Simulation summary

NaH3PNO3 (space group P6_3) / GW (G0W0@PBEsol) / calculated widest gap near the Fermi level: 8.012 eV / calculated gap between filled and empty levels: 8.012 eV
RuMg3 (space group I4/mmm), (1 0 0) facet, 10.2 Å thick / HISS (remark: doubtful: the cell's symmetry or starting geometry may have kept it from a lower structure) / density of states within about 0.2 eV of the Fermi level: 0.420 states/eV per atom
gold (space group Im-3m) / optB86b-vdW / density of states within about 0.4 eV of the Fermi level: 0.284 states/eV per atom
Ni4CaO8 (space group R-3m), substitutional Si impurity at the Ni site (site 2 of 2), 1 out of 8 / DFT-r2SCAN / density of states within about 0.4 eV of the Fermi level: 0.277 states/eV per atom / spin polarisation near the Fermi level: 12.69 % / net spin moment of the cell: 3.707 μB / largest spin moment on one atom: 1.675 μB